According to PBEsol on HSE06 geometries, the (Al_Hf–Al_Hf) defect complex in baddeleyite-type HfO2 (charge -1, spin 1/2, about C1 symmetry, nucleus: Hf with 7 O at 2.09 to 2.24 Å, 3.38 Å from the atom with the most spin) (remark: this charge is never the stable one; the isotropic part lacks core polarization) has an isotropic ¹⁷⁷Hf hyperfine coupling a of -5.48 MHz and an axial ¹⁷⁷Hf hyperfine coupling b (A∥ = a + 2b) of -0.24 MHz.